Calculated properties

oxygen-vacancy–hydrogen complex near the amorphous SiO2/amorphous InGaZnO4 interface (model no. 2) (a-InGaZnO4 side of interface 2, d = 6.4 Å) was studied in DFT (r2SCAN) (remark: one site in one model; includes a wider rearrangement of the stack; a lower structure may be missing; the passivant doesn't stay bonded at the defect; not checked against measurements), where its detachment energy of hydrogen as a free atom when the Fermi level lies at the valence band edge of amorphous InGaZnO4 equals 4.33 eV, its energy released on binding a free H atom, with the Fermi level at mid-gap of amorphous InGaZnO4 equals 3.58 eV and its energy released on binding a free H atom, with the Fermi level at the conduction-band minimum of amorphous InGaZnO4 equals 2.82 eV.

Within rev-vdW-DF2, cyclo[C(CH2CH3)(SiH2)CHCHCHCH] adsorbed on Si-terminated IrSi(011) (axes b < a < c) is found to have a length of the longest Si-H bond within the adsorbed species of 1.68 Å.

Within HSE06-D3(BJ)//r2SCAN+rVV10, the reaction O-H* + MoO2Cl2 → O-MoO2Cl* + HCl at a full inhibitor layer of pyrrole (bound by pyrrole + OH* → C4H4N* + H2O; 2.7 per nm²) on a-Al2O3 (7.2 OH/nm²) (lateral cell area: 1.11 nm²) (remark: not checked against measurements; one patch of a glass that a learned potential made; the slab has a lower form) is found to have a transition-state energy relative to the separated reactants of 0.10 eV, an E_a from the adsorbed state of 1.15 eV, an energy of the adsorbed products relative to the separated reactants of -0.35 eV and an overall reaction energy, separated reactants to separated products of -0.04 eV.

Within HSE06 (relaxed in HSE06) + transition-state theory with r2SCAN prefactors, vacant O site in amorphous Ga–Zn oxide (Ga:Zn = 2:1) (structure 4, 168 atoms per cell) (remark: a learned potential made the glass; not checked against measurements) is found to have an activation energy for defect diffusion (charge +2, 100–400 °C) of 1.41 eV and a log10 of the diffusion prefactor in cm²/s (charge +2, 100 to 400 °C) of -1.1.

B-doped polar orthorhombic HfO2 (Pca2₁) with B on 6.25% of cation sites and charge-compensating vacancies on 1.56% of O sites (all stresses relaxed to zero, one SQS model Hf30B2O63, homogeneous (not domain-wall) switching with polar and spacer layers swapped) was studied in r2SCAN+rVV10 (remark: this method missed its lab check; another path to the same state is lower; real films switch at far lower fields), where its ideal coercive field from the steepest point of the switching energy profile, forward equals 15.4 MV/cm and its homogeneous-switching coercive field from the path's steepest slope, backward equals 3.4 MV/cm.

the aqueous equilibrium [MoO3(H2SiO4)]²⁻ + H4SiO4 + H2O ⇌ [MoO3(H3SiO4)2(H2O)]²⁻ (ligand, in any protonation state: silicate) was studied in ωB97M-V/C-PCM//B3LYP-D4 with no outer waters (remark: not checked against measurements, and ωB97M-V/SMD's mean absolute error on binding constants is 8.1 log units), where its common logarithm of the reaction equilibrium constant at 25 °C equals 1.0.

The reaction Ru(PhEt)(Et-chd) → RuC8H12(H)* + C8H10* (addition of the surface's N-H to its Et-chd ligand and its Ru, with what it took from the surface in brackets, in which further bonds part too; Ru(PhEt)(Et-chd) = (1-ethyl-1,4-cyclohexadiene)(ethylbenzene)ruthenium) on β-Si3N4(0001) with 6.0 OH/nm² and 6.0 NH/nm² (lateral cell area: 1.50 nm²) was studied in HSE06-D3(BJ)//r2SCAN+rVV10 (remark: not checked against measurements; other bonds change too; the path runs on past a lower product; the slab has a lower form), where its energy of the adsorbed products relative to the separated reactants equals 0.63 eV.

Within scalar-relativistic LDA, an isolated system of one neutral vanadium atom and one neutral krypton atom (lowest-lying state found, measured from the free-atom dissociation limit) (remark: not checked against measurements) is found to have an interatomic potential energy U(r) at r = 1.2 Å of 53.31 eV, an interatomic potential energy U(r) at r = 1.3 Å of 35.46 eV, an interatomic potential energy U(r) at r = 1.4 Å of 23.70 eV, an interatomic potential energy U(r) at r = 1.5 Å of 15.82 eV, an interatomic potential energy U(r) at r = 1.6 Å of 10.38 eV and an interatomic potential energy U(r) at r = 1.8 Å of 4.162 eV.

O3 adsorbed on bare Cu(100) (coverage 0.99 per nm², intact) was studied in vdW-DF2 (remark: at best metastable, as a reacted form is lower in r2SCAN+rVV10), where its shortest O-Cu bond length between adsorbate and surface equals 2.00 Å.

Within r2SCAN with HSE06 band edges, an aluminum interstitial defect in cubic Sc2O3 (optimal growth conditions for doping, Al at -0.14 eV on a chemical-potential scale where the pure element is 0) (remark: a lower state may be missing; an unsure finite-size correction; not checked against measurements) is found to have a formation energy in the +3 charge state with the Fermi level at the valence band maximum of -8.42 eV and a defect formation energy with E_F halfway between the VBM and CBM of 0.12 eV.

Within RPBE ΔSCF on r2SCAN+rVV10 geometries, a surface Mo atom (bonded to 10 Mo, and to C, O and Co of the adsorbate; 0.1 Å above the adsorbate-free surface's top heavy atom) beside the adsorbed product of the step Co(C5H5)(CO)* → Co(C5H5)* + CO* (earlier: CoCp(CO)2 dissociates at its bond to CO) on uncovered (110) face of molybdenum (adsorption density 0.89 nm⁻²) (remark: its lab check passed, but had no case like this; the product may have lower forms) is found to have a Mo 3d5/2 binding energy (referenced to the Fermi level, calibrated to one measured line) of 227.86 eV and a Mo 3d5/2 binding energy shift relative to the substrate peak of -0.03 eV.

Within ωB97M-V//r2SCAN+rVV10, HF adsorbed on hydroxylated wurtzite ZnO(10-10), with 3.0 terminal OH, 3.0 bridging OH and 3.0 H2O per nm² (coverage 0.75 per nm², intact) (remark: not checked against measurements; at best metastable, as a reacted form is lower in r2SCAN+rVV10) is found to have a ΔE_ads (negative means binding) of -0.73 eV.

the electron-induced heterolytic cleavage AlH(OSiH3) → Al(OSiH3)⁺ + H⁻ in the gas phase was studied in ωB97M-V//ωB97X-D3(BJ) (remark: not checked against measurements), where its thermochemical threshold at 0 K equals 9.51 eV.

Within transition-state theory on optB88-vdW//r2SCAN+rVV10, the reaction Ru(EtCp)2 → C14H17Ru* + H* (by C-H scission; Ru(EtCp)2 = bis(ethylcyclopentadienyl)ruthenium) at a full inhibitor layer of butylphosphonic acid (bound by BuPO3H2 → PC4H10O3* + ½ H2; 5.4 per nm²) on bare W(110) (1.48 nm² cell, gas at 10 Pa) (remark: not checked against measurements; a structure isn't fully relaxed; from a constrained structure, not a true saddle; the inhibitors move aside, over an unknown barrier; with estimated vibrations) is found to have an activation energy of the reaction from the adsorbed state, from the local Arrhenius slope at 250 °C of 6.22 eV, a log10(k/s⁻¹) from the adsorbed state at 250 °C of -47.3 and a log10 of the fraction of impinging molecules that react at 250 °C of -59.3.

Within ωB97M-V//ωB97X-D3(BJ), gaseous GeMe3(NC4H8) (name: trimethyl(pyrrolidino)germane) (remark: not checked against measurements) is found to have an IP_vert of 7.78 eV and an AIE of 6.98 eV.

gaseous H2CS (name: thioformaldehyde) was studied in binary-encounter-Bethe (BEB) theory on Hartree-Fock orbitals with an ωB97M-V threshold, where its maximum total electron-impact ionization cross section equals 6.39 Å².

Within scalar-relativistic r2SCAN, an isolated system of one neutral indium atom and one neutral bismuth atom (lowest state found, V(r)/(Z_1Z_2e²/4πε_0r)) (remark: not checked against measurements) is found to have an interatomic screening function at 0.9 Å separation of 0.00863, an interatomic screening function at 1 Å separation of 0.00610 and an interatomic screening function at 1.1 Å separation of 0.00429.

Within r2SCAN+rVV10, La in place of Hf at the head-to-tail 90° domain wall on (011) in polar orthorhombic (Pca21) HfO2 (a twin that exchanges b and c, by the operation (a,c,b), charge -1, defect at (0.5, 0.5, 0) of the non-polar parent's cell, one defect per 74 Å² of wall, wall moving with oxygen staying in its cation tetrahedron) (remark: not checked against measurements) is found to have a domain-wall motion barrier without the defect, for the same wall area of 0.069 eV.

Within hybrid DFT (HSE06), a lanthanum atom occupying a hafnium lattice site in baddeleyite-type HfO2 (charge +1, spin 1, about C1 symmetry, nucleus: La with 7 O at 2.31 to 2.42 Å, part of the defect, 2.34 Å from the atom with the most spin) (remark: a lower, rearranged state exists) is found to have a site spin magnetisation (Voronoi-cell integration) of 0.038 electrons, a s-projected spin magnetization within the atom's PAW sphere of 0.005 electrons, an atomic p spin population ρ_p (PAW sphere) of 0.026 electrons, an atomic d spin population ρ_d (PAW sphere) of 0.003 electrons and a N_f↑ − N_f↓ in the atom's PAW sphere of 0.005 electrons.

Within HSE06 on r2SCAN+rVV10 geometries, the tetragonal (P42/nmc) phase of ZrO2 doped with Mg on 3.12% of cation sites, with 1.56% of the O sites vacant for charge compensation (in-plane cell vectors of the polar phase's (001) plane scaled by -2% biaxial strain, own orientation of lowest energy, one special quasi-random Zr31MgO63 cell) (remark: not checked against measurements) is found to have a highest occupied level relative to that of the polar Pca2_1 film, aligned at the anions of -0.05 eV and a CBO with respect to the polar Pca21 film, aligned at the anions of 0.32 eV.

Within r2SCAN + defect scattering theory, interstitial Cl in Ta2Si (I4/mcm) (remark: not checked against measurements; spin-orbit coupling would change it) is found to have an orientationally averaged specific residual resistivity (dilute limit) of 50.7 μΩ cm per at.%, a residual resistivity increase per at.% of defects along [100], dilute limit of 55.0 μΩ cm per at.% and a dilute-limit defect resistivity per at.% for current along c of 41.9 μΩ cm per at.%.

Within r2SCAN+rVV10, the reaction Si-H + H2 → Si-H + H2 of one molecule with one Si-H bond in a-SiC:H with 42 at.% H (modeled as Si40C44H60) (single representative site, d(Si–H) = 1.5 Å, attacked Si coordination: 1 H + 3 C, leaving H coordination: 1 Si) (remark: barely checked against measurements; the glass is a bond-switching model; other bonds change too; probably about 0.2 eV too low, to judge by coupled cluster on molecules) is found to have an energy of the activated complex relative to the free gas and the bare glass of 2.57 eV and a ΔE‡ relative to the molecule's lowest minimum beside the bond of 2.10 eV.

Within ωB97M(2) with measured sublimation enthalpies and rev-vdW-DF2's formation energy of the solid, the reaction Ti(CH3)Cl3(g) + 4 Si2Cl6(g) + 2 H2(g) → TiSi2(s) + 6 SiCl4(g) + CH4(g) + 3 HCl(g) (remark: the same calculation in ωB97M-V missed its lab check) is found to have a ΔH(298 K) of reaction of -0.21 eV.

A Ga atom (bonded to 4 O; 2.49 Å from the defect) at an O vacancy (charge 0; the missing O was bonded to 3 Ga; nearest metals Ga at 1.5 Å, Ga at 1.9 Å, Ga at 2.5 Å, Ga at 3.1 Å and Ga at 3.5 Å) in amorphous GaZnO_x (Ga/Zn = 5/1) was studied in DFT (r2SCAN) (remark: not checked against measurements; a learned potential made the glass; with the core hole its sign may differ), where its initial-state Ga 1s core-level shift (CLS) from the mean Ga binding energy in the defect-free film equals 0.15 eV and its initial-state Ga 1s core-level binding energy shift relative to the same atom in the defect-free structure equals 0.02 eV.